Calculated properties

amorphous InGaZnO4 of low density (5.53 g/cm³), O atom (bonded to 2 In and 2 Zn at 2.07 to 2.17 Å), defect-free, quenched sample 5
functional: LAK on r2SCAN geometries
remark: such values missed their lab check; a learned potential made the glass
¹⁷O quadrupole coupling C_Q (eQV_zz/h): 4.12 MHz

amorphous In-Ga-Zn oxide (In:Ga:Zn = 2:1:1), O atom (bonded to 2 In and 1 Zn at 2.01 to 2.14 Å), defect-free, quenched sample 6
functional: r2SCAN with semicore states
remark: such values missed their lab check; a learned potential made the glass
¹⁷O quadrupole coupling C_Q (eQV_zz/h): -3.55 MHz

amorphous In-Ga-Zn oxide (In:Ga:Zn = 4:2:3), O atom (bonded to 3 In and 1 Zn at 1.92 to 2.24 Å), defect-free, quenched sample 3
functional: HSE06 on r2SCAN geometries
remark: such values missed their lab check; a learned potential made the glass
¹⁷O quadrupole coupling C_Q (eQV_zz/h): 2.79 MHz

amorphous oxide with a metal composition of In:Ga:Zn = 4:1:1, O atom (bonded to 2 In and 2 Zn at 1.97 to 2.29 Å), pristine, quenched model 2
functional: LAK on r2SCAN geometries
remark: such values missed their lab check; a learned potential made the glass; the sign means little, as η is near 1
¹⁷O quadrupole coupling C_Q (eQV_zz/h): -2.96 MHz

amorphous oxide with a metal composition of In:Ga:Zn = 2:2:1, O atom (bonded to 2 In and 2 Zn; 3.36 Å from the defect) at interstitial H (charge +1; as a hydroxyl; nearest metals Ga at 2.5 Å, Zn at 2.6 Å, In at 2.8 Å, In at 2.8 Å and In at 3.0 Å)
functional: r2SCAN meta-GGA
remark: such values missed their lab check; a learned potential made the glass
¹⁷O quadrupole coupling C_Q (eQV_zz/h): 3.35 MHz
electric field gradient asymmetry parameter: 0.58

amorphous oxide with a metal composition of In:Ga:Zn = 1:1:4, O atom (bonded to 1 In, 1 Ga and 2 Zn; to 1 In, 1 Ga and 1 Zn without the defect; 2.76 Å from the defect) at interstitial H (charge -1; as H on metal; nearest metals Zn at 1.7 Å, In at 2.0 Å, Zn at 2.4 Å, Zn at 3.1 Å and Ga at 3.3 Å)
functional: HSE06 on r2SCAN geometries
remark: such values missed their lab check; a learned potential made the glass; usually not the lowest form at this charge
¹⁷O quadrupole coupling C_Q (eQV_zz/h): 4.31 MHz

amorphous oxide with a metal composition of In:Ga:Zn = 2:3:1, O atom (bonded to 1 In, 1 Ga and 1 Zn; 2.90 Å from the defect) at an O vacancy holding one H (charge -1; as H on metal; the missing O was bonded to 1 In and 2 Ga; nearest metals Ga at 1.8 Å, Ga at 1.8 Å, In at 2.1 Å, Ga at 3.6 Å and Ga at 3.6 Å)
functional: r2SCAN meta-GGA
remark: such values missed their lab check; a learned potential made the glass; it may ionize in a larger cell; metals trap two of the electrons, and in HSE06 such forms are almost never as stable as charge +1
¹⁷O quadrupole coupling C_Q (eQV_zz/h): 3.73 MHz
electric field gradient asymmetry parameter: 0.58

amorphous In-Ga-Zn oxide (In:Ga:Zn = 1:3:6), O atom (bonded to 1 Ga and 2 Zn; 3.22 Å from the defect) at an O vacancy (charge +2; the missing O was bonded to 2 Ga and 2 Zn; nearest metals Zn at 2.4 Å, Ga at 2.4 Å, Zn at 2.5 Å, Ga at 3.0 Å and Zn at 3.1 Å)
functional: r2SCAN meta-GGA
remark: such values missed their lab check; a learned potential made the glass
¹⁷O quadrupole coupling C_Q (eQV_zz/h): 4.92 MHz
electric field gradient asymmetry parameter: 0.58

amorphous ternary oxide containing indium and zinc in a mole ratio of 1 to 2, O atom (bonded to 1 In and 3 Zn; 3.71 Å from the defect) at interstitial H (charge -1; as a hydroxyl; nearest metals Zn at 2.3 Å, Zn at 2.4 Å, Zn at 2.5 Å, In at 2.8 Å and Zn at 3.0 Å)
functional: LAK on r2SCAN geometries
remark: such values missed their lab check; a learned potential made the glass; metals trap two of the electrons, and in HSE06 such forms are almost never as stable as charge +1
¹⁷O quadrupole coupling C_Q (eQV_zz/h): 2.30 MHz

amorphous oxide with a metal composition of In:Ga:Zn = 5:1:3, O atom (bonded to 2 In and 2 Zn; to 3 In and 1 Zn without the defect; 3.35 Å from the defect) at an O vacancy holding one H (charge +1; as H on metal; the missing O was bonded to 3 In and 1 Zn; nearest metals Zn at 1.6 Å, In at 2.1 Å, In at 2.6 Å, Zn at 3.0 Å and In at 3.0 Å)
functional: LAK on r2SCAN geometries
remark: such values missed their lab check; a learned potential made the glass
¹⁷O quadrupole coupling C_Q (eQV_zz/h): 4.34 MHz

amorphous oxide with a metal composition of In:Ga:Zn = 1:3:2, O atom (bonded to 2 Ga and 1 Zn at 1.79 to 2.05 Å), pristine, quenched model 1
functional: HSE06 on r2SCAN geometries
remark: such values missed their lab check; a learned potential made the glass; the sign means little, as η is near 1
¹⁷O quadrupole coupling C_Q (eQV_zz/h): -5.51 MHz

amorphous ternary oxide containing indium and zinc in a mole ratio of 5 to 1, O atom (bonded to 3 In and 1 Zn; 2.61 Å from the defect) at interstitial H (charge -1; as H on metal; nearest metals In at 1.9 Å, In at 1.9 Å, In at 2.1 Å, In at 3.0 Å and In at 3.2 Å)
functional: LAK on r2SCAN geometries
remark: such values missed their lab check; a learned potential made the glass; usually not the lowest form at this charge
¹⁷O quadrupole coupling C_Q (eQV_zz/h): -1.38 MHz

amorphous ternary oxide containing indium and gallium in a mole ratio of 3 to 1, O atom (bonded to 4 In; 2.90 Å from the defect) at interstitial H (charge +1; as a hydroxyl; nearest metals In at 2.6 Å, In at 2.6 Å, Ga at 2.8 Å, In at 2.8 Å and In at 3.2 Å)
functional: HSE06 on r2SCAN geometries
remark: such values missed their lab check; a learned potential made the glass; includes a lasting rearrangement of the glass
¹⁷O quadrupole coupling C_Q (eQV_zz/h): -3.30 MHz

amorphous In-Ga-Zn oxide (In:Ga:Zn = 3:1:2), O atom (bonded to 2 In and 1 Zn; to 3 In and 1 Zn without the defect; 2.63 Å from the defect) at an O vacancy holding one H (charge -1; as H on metal; the missing O was bonded to 2 In and 2 Zn; nearest metals In at 1.3 Å, In at 1.7 Å, In at 2.8 Å, Zn at 3.8 Å and Ga at 3.8 Å)
functional: LAK on r2SCAN geometries
remark: such values missed their lab check; a learned potential made the glass; metals trap two of the electrons, and in HSE06 such forms are almost never as stable as charge +1
¹⁷O quadrupole coupling C_Q (eQV_zz/h): 4.93 MHz

amorphous Ga-Zn oxide (Ga:Zn = 5:1), O atom (bonded to 4 Ga at 1.89 to 2.12 Å), defect-free, quenched sample 2
functional: LAK on r2SCAN geometries
remark: such values missed their lab check; a learned potential made the glass
¹⁷O quadrupole coupling C_Q (eQV_zz/h): 2.09 MHz

amorphous In-Zn oxide (In:Zn = 1:1), O atom (bonded to 2 In and 2 Zn at 1.91 to 2.12 Å), defect-free, quenched sample 1
functional: LAK on r2SCAN geometries
remark: such values missed their lab check; a learned potential made the glass
¹⁷O quadrupole coupling C_Q (eQV_zz/h): -1.40 MHz